According to PBEsol on r²SCAN+rVV10 geometries, a free-standing (110) film of 5 cation layers cut from monoclinic (P21/c) HfO2 (bare) (remark: not checked against measurements) has a surface energy (mean of both faces) of 1.75 J m-2, a relative energy ΔE referenced to monoclinic P21/c bulk of 828.6 meV per cation and an absolute difference in E_vac between the top and bottom surfaces of 0.05 eV.
At the one-shot HSE06 on r²SCAN+rVV10 orbitals and geometries level, a free-standing (101) slab of polar orthorhombic (Pca21) ZrO₂ with 6 cation layers (c-axis polarization, per 37 Å² cell: 1 extra F⁻ on the positive side, 1 F in place of O on the negative side) (remark: not checked against measurements) shows a surface energy (mean of both faces, relative to the crystal and free HF and H2O at 0 K) of 0.93 J m-2, an E_form referenced to monoclinic P21/c bulk and free molecular HF and H₂O at 0 K of 419.7 meV per cation, an energy of the uncleaved crystal above the bulk monoclinic phase (space group P21/c) of 62.4 meV per cation, a per-pair energy of placing charges on the bare film's surfaces by reaction with HF and elimination of H₂O (negative means energetically favourable) of -3.541 eV and an IP − IP_bare (each from the bulk valence band edge and averaged over both faces) of 0.76 eV.
At the r²SCAN on r²SCAN+rVV10 geometries level, a free-standing (001) film of 6 cation layers cut from antipolar orthorhombic (Pbca) Hf0.5Zr0.5O2 (indexed on a 10.0 × 5.2 × 5.1 Å cell, Hf and Zr in alternate planes, at +3% biaxial strain, bare) (remark: not checked against measurements) shows a surface energy (mean of both faces, relative to the equally strained crystal) of 1.70 J m-2, an E_rel (ref. bulk m-phase, P21/c, at zero strain) of 612.4 meV per cation, an E_rel of the parent bulk at equal strain (ref. unstrained bulk m-phase, P21/c) of 118.6 meV per cation and an absolute difference in E_vac between the top and bottom surfaces of 0.00 eV.